First-principles data

With r²SCAN, we obtain for the yttrium indium silicide Y2InSi2 [P4/mbm] (spin-orbit: if heavy) an electrical resistivity of a square nanowire 8 nm wide at 300 K (r2SCAN, with any SOC correction) of 46.1 micro-ohm cm. Calculations on Ti3SnO8 [Cmmm] with r²SCANh yield a formation energy per atom of -2.96 eV/atom. With r²SCAN+rVV10, we obtain for the bismuth telluride Bi10Te3 [R-3m] (remark: without scattering by electrons; metallic, and in good metals electrons carry most of the heat; the lattice part leaves out scattering by electrons, so may be too high) a direction-averaged phonon thermal conductivity of the isotopically pure crystal at 300 K from the Boltzmann transport equation with r2SCAN of 1.57 W/m-K. With r²SCAN, we obtain for Rb2LaNb2O7 [Cmcm] a difference in %R between polarizations (λ = 633 nm) of 12 points, an imaginary part of the interband dielectric function averaged over 800–2500 nm of 0.7, a ⟨σ_abs⟩/V over the 700–1350 nm band for a small sphere in H₂O of 16.5 μm² per μm³ and a ⟨σ_abs⟩/V over the 400–700 nm band for a small sphere in H₂O of 2.2 μm² per μm³. Calculations on BaPd2Sn intermetallic [Pnma] with r²SCAN yield an energy width of the hyperbolic regime of 0.00 eV, a chroma of 5, a L* of 76.5, a CIELAB red–green component of -3, a color coordinate b* of 4 and a minimum plasma energy over polarizations of 2.55 eV. With r²SCAN, we obtain for the (001) surface of Sc2Co3Si5 [C2/c] a work function of 4.37 eV. With strained cells' stresses (r²SCAN+rVV10), we obtain for the barium thorium selenide Ba3ThSe7 [Imm2] an input longitudinal modulus for the AMSET calculation of 72 GPa. Calculations on the cadmium zinc oxide CdZn4O5 [I-4m2] with HSE06 yield a theoretical band gap Eg of 1.90 eV. Calculations on antiperovskite La3InO (spin-orbit: if heavy) with linear response in r²SCAN yield an electron-phonon coupling strength of 0.33. With phonons at Γ and the response to a field (r²SCAN+rVV10), we obtain for SnGe4Te4Se [R3m] a low-frequency dielectric constant used as input to AMSET of 84.1 and an effective polar-optical-phonon (POP) energy of 19 meV. Calculations on wurtzite-derived Zn2PN3 with r²SCAN yield a formation energy per atom of -0.54 eV/atom. With r²SCAN, we obtain for the neodymium iridium phosphide NdIr2P2 [P4/nmm] a formation energy per atom of -1.12 eV/atom.